Computed values

Within DFT (PBEsol), a neutral B vacancy in Pd₆B (C2/c) (42-atom simulation cell, B-rich chemical potentials) (remark: doubtful) is found to have a formation energy of 1.6 eV.
Within DFT (r2SCAN), CuRb₂F₅ (P4/mmm) is found to have a largest spin moment on one atom of 1.156 μB.
Within DFT (PBEsol), a (110) film of Zn₅Cu₄Pd (~8 Å thick, outermost Zn replaced by Cd) (remark: doubtful) is found to have a density of states within about 0.2 eV of the Fermi level of 0.390 states/eV per atom.
Within HLE16, a neutral In vacancy (site 1 of 3) in Al₂In₅Sb₇ (P1) (periodic cell with 28 atoms) is found to have a calculated widest gap near the Fermi level of 0.294 eV and a calculated gap between filled and empty levels of 0.000 eV.
Within DFT (r2SCAN), IrRu3Cu2 (P-3m1) (remark: doubtful: it includes the strain energy of another functional's geometry) is found to have a formation energy of 0.1 eV per atom.
Within DFT (PBEsol), Ba-site La (site 2 of 2) in BaSb (P6̄2m) (1 out of 18) (remark: doubtful) is found to have a substitution energy of 0.0 eV.
In-site Pb in In₃Pd₄ (R3̄) (1 out of 12) was studied in BEEF-vdW (remark: doubtful: it includes the strain energy of another functional's geometry), where its substitution energy equals 0.8 eV.
Within MACE-MPA-0 (machine-learned potential), the (101̄0) face of Sn₄CuAuNi₂ (P3̄m1) (3.5 Å thick) is found to have a surface energy of 0.7 J/m².
Ge3Si5 (I-42m) was studied in SevenNet-l3i5 (machine-learned potential), where its volume equals 22 Å³ per atom.
A neutral Rb interstitial in RbO8 (P4/mmm) (36-atom cell) was studied in rVV10, where its density of states within about 0.4 eV of the Fermi level equals 0.486 states/eV per atom.
A neutral Rh-on-Cu antisite in Rh4CuZn3 (I4/mmm) (32-atom cell) was studied in DFT (PBEsol), where its density of states within about 0.4 eV of the Fermi level equals 1.031 states/eV per atom.
A neutral Sr vacancy (8-fold site) in Mg₃Sr₄ (P6/mmm) (42-atom simulation cell, Mg-rich chemical potentials) was studied in hybrid DFT (HSE06) (remark: doubtful: it includes the strain energy of another functional's geometry), where its formation energy equals 0.6 eV.
Within HSEsol, the (010) face of Ga₂S₂Te (Cc) (6.9 Å thick) (remark: doubtful: it includes the strain energy of another functional's geometry) is found to have a surface energy of 0.6 J/m².
Within DFT (PBEsol), the (110) face of RhIrW₂ (P4/mmm) (3.9 Å thick) (remark: doubtful) is found to have a density of states within about 0.2 eV of the Fermi level of 0.912 states/eV per atom.
The (010) face of Ga₆Ag₅Mg (C2/m) (4.4 Å thick) was studied in hybrid DFT (HSE06) (remark: doubtful), where its density of states within about 0.2 eV of the Fermi level equals 0.442 states/eV per atom.
The (001) face of TiGe (Cmcm) (16.5 Å thick) was studied in hybrid DFT (HSE06), where its calculated band gap equals 0.0 eV.
The (101̄0) face of In₂AgSc₃ (P3̄m1) (4.3 Å thick) was studied in DFT (r2SCAN), where its density of states within about 0.2 eV of the Fermi level equals 1.079 states/eV per atom.
Pd substituting for Ta in TaSi2 (P3212) (1 in 9) was studied in DFT (r2SCAN), where its lattice constant a equals 4.747 Å, its lattice constant c equals 6.609 Å, its mean distance from the doped site to its 10 nearest neighbours equals 2.722 Å and its change in volume per atom equals -0.311 %.
Sn2Ag3AuIn2Bi2 (P3m1) was studied in DFT (PBEsol) (remark: doubtful: the cell and its end members may not have kept one structure), where its energy of mixing from SnAu2InBi and SnAg2InBi in the P3m1 structure equals 103.1 meV/atom.
UGeO4 (I41/a) was studied in MACE-MPA-0 (machine-learned potential), where its formation energy equals -2.6 eV per atom.
Within hybrid DFT (HSE06), the (110) surface of Rh5NiAl4 (P4/mmm) (4.2 Å film) (remark: doubtful) is found to have a density of states within about 0.2 eV of the Fermi level of 0.339 states/eV per atom and a spin polarisation near the Fermi level of -11.64 %.
Within vdW-DF2, the (100) face of AlInCu₂Se₄ (I4̄2m) (8.5 Å thick) (remark: doubtful: it includes the strain energy of another functional's geometry) is found to have a surface energy of 0.5 J/m².
Within DFT (r2SCAN), Al7As5Sb2 (I-4m2) is found to have a lattice constant a of 4.116 Å and a lattice constant c of 40.73 Å.
In8PAs6Sb (Cm) was studied in r2SCAN+D4, where its calculated gap between filled and empty levels equals 0.000 eV.